In3Te (space group I4/mmm) / r2SCAN+rVV10 / interband imaginary permittivity ε″ at 0.5 eV 56 / interband imaginary permittivity ε″ at 0.75 eV 69 / interband imaginary permittivity ε″ at 1 eV 65 / interband imaginary permittivity ε″ at 1.25 eV 59 / interband imaginary permittivity ε″ at 1.5 eV 43 / interband imaginary permittivity ε″ at 2 eV 34
LaYAl2 (space group Fm-3m) / r²SCAN / interband imaginary permittivity ε″ at 3 eV 14 / interband imaginary permittivity ε″ at 5 eV 2.9
B2 WMo (space group Pm-3m) / r²SCAN / interband imaginary permittivity ε″ at 3 eV 25 / interband imaginary permittivity ε″ at 5 eV 26
CuAu$_{6}$Al$_{2}$ (space group Fmmm, no. 69) / r²SCAN / interband imaginary permittivity ε″ at 0.5 eV 57 / interband imaginary permittivity ε″ at 0.75 eV 43 / interband imaginary permittivity ε″ at 1 eV 25 / interband imaginary permittivity ε″ at 1.25 eV 17 / interband imaginary permittivity ε″ at 1.5 eV 14 / interband imaginary permittivity ε″ at 2 eV 9.4
Ta$_{2}$Ni$_{7}$ (space group C2/m, no. 12) / r²SCAN / interband imaginary permittivity ε″ at 0.5 eV 111 / interband imaginary permittivity ε″ at 0.75 eV 79 / interband imaginary permittivity ε″ at 1 eV 57 / interband imaginary permittivity ε″ at 1.25 eV 45 / interband imaginary permittivity ε″ at 1.5 eV 38 / interband imaginary permittivity ε″ at 2 eV 26
Zr$_{8}$RhPd$_{3}$ (space group P4/mmm, no. 123) / r²SCAN / interband imaginary permittivity ε″ at 0.5 eV 47 / interband imaginary permittivity ε″ at 0.75 eV 43 / interband imaginary permittivity ε″ at 1 eV 41 / interband imaginary permittivity ε″ at 1.25 eV 30 / interband imaginary permittivity ε″ at 1.5 eV 31 / interband imaginary permittivity ε″ at 2 eV 27
YScCu$_{2}$ (space group Amm2, no. 38) / r²SCAN / interband imaginary permittivity ε″ at 3 eV 8.4 / interband imaginary permittivity ε″ at 5 eV 5.2
BaCoZnP (space group P4/nmm, no. 129) / r2SCAN+rVV10 / interband imaginary permittivity ε″ at 0.5 eV 39 / interband imaginary permittivity ε″ at 0.75 eV 39 / interband imaginary permittivity ε″ at 1 eV 30 / interband imaginary permittivity ε″ at 1.25 eV 21 / interband imaginary permittivity ε″ at 1.5 eV 14 / interband imaginary permittivity ε″ at 2 eV 8.3
Hf$_{2}$ZrN (space group Cmmm, no. 65) / r²SCAN / interband imaginary permittivity ε″ at 3 eV 13 / interband imaginary permittivity ε″ at 5 eV 5.7
BaSrAgGe3 (space group Fmmm) / r²SCAN / interband imaginary permittivity ε″ at 0.5 eV 10 / interband imaginary permittivity ε″ at 0.75 eV 16 / interband imaginary permittivity ε″ at 1 eV 23 / interband imaginary permittivity ε″ at 1.25 eV 16 / interband imaginary permittivity ε″ at 1.5 eV 12 / interband imaginary permittivity ε″ at 2 eV 19
Co$_{2}$In$_{2}$Ga (space group Immm, no. 71) / r²SCAN / interband imaginary permittivity ε″ at 3 eV 14 / interband imaginary permittivity ε″ at 5 eV 10
AgTi$_{3}$S$_{6}$ (space group R$\bar{3}$, no. 148) / r²SCAN / interband imaginary permittivity ε″ at 3 eV 4.7 / interband imaginary permittivity ε″ at 5 eV 8.4
TaNiPd$_{2}$ (space group Pmmn, no. 59) / r²SCAN / interband imaginary permittivity ε″ at 3 eV 24 / interband imaginary permittivity ε″ at 5 eV 9.6
La$_{3}$Ag (space group Imm2, no. 44) / r²SCAN / interband imaginary permittivity ε″ at 3 eV 8.4 / interband imaginary permittivity ε″ at 5 eV 3.8
YNiCu2 (space group Cmcm) / r²SCAN / interband imaginary permittivity ε″ at 3 eV 12 / interband imaginary permittivity ε″ at 5 eV 6.4
Sr2AgSn3 (space group Fmmm) / r²SCAN / interband imaginary permittivity ε″ at 0.5 eV 20 / interband imaginary permittivity ε″ at 0.75 eV 19 / interband imaginary permittivity ε″ at 1 eV 17 / interband imaginary permittivity ε″ at 1.25 eV 14 / interband imaginary permittivity ε″ at 1.5 eV 14 / interband imaginary permittivity ε″ at 2 eV 24